Computed values

We ran PBE0-D3(BJ)//ωB97X-D3(BJ) on the gas-phase dissociation BMeBr → BBr + CH3 (remark: not checked against measurements) and found that its energy required to break the bond at T = 0 K is 3.11 eV.
When gas-phase RuF2(CO) fragmentation yielding RuF2 and CO is calculated with ωB97M-V//ωB97X-D3(BJ) (remark: not checked against measurements), the energy required to break the bond at T = 0 K is 0.93 eV.
We ran PBE0-D3(BJ)//ωB97X-D3(BJ) on the gas-phase dissociation Mo(O)EtCl → MoEtCl + O (remark: not checked against measurements; a ground state's spin is unsure) and found that its energy required to break the bond at T = 0 K is 5.99 eV.
We ran PBE0-D3(BJ)//ωB97X-D3(BJ) on the gas-phase dissociation SiF2(NMe2) → SiF(NMe2) + F (remark: not checked against measurements) and found that its energy required to break the bond at T = 0 K is 4.48 eV.
We ran B2GP-PLYP-D3(BJ)//ωB97X-D3(BJ) on the loss of one Y atom from Y(OH) to give OH in the gas phase (remark: not checked against measurements; an atom's spin-orbit lowering may be too small) and found that its energy required to break the bond at T = 0 K is 5.67 eV.
We ran r²SCAN-D4//ωB97X-D3(BJ) on the gas-phase dissociation BH(AsH3) → B(AsH3) + H (remark: not checked against measurements; a ground state's spin is unsure; a species has a lower, rearranged form; the neutral has a lower form) and found that its energy required to break the bond at T = 0 K is 3.85 eV.
We ran ωB97M-V//ωB97X-D3(BJ) on the gas-phase dissociation PdCp → Pd + Cp (remark: not checked against measurements; a structure keeps a stray imaginary mode) and found that its energy required to break the bond at T = 0 K is 1.72 eV.
When the unimolecular decomposition of PH2(NCO)(g) to PH(NCO)(g) and H(g) is calculated with B2GP-PLYP-D3(BJ)//ωB97X-D3(BJ) (remark: not checked against measurements), the energy required to break the bond at T = 0 K is 3.14 eV.